Calculated properties

[SevenNet-l3i5 (machine-learned potential)] Mn5Pd (P-62m): lowest optical phonon at the zone centre (negative if imaginary) = 110.7 cm⁻¹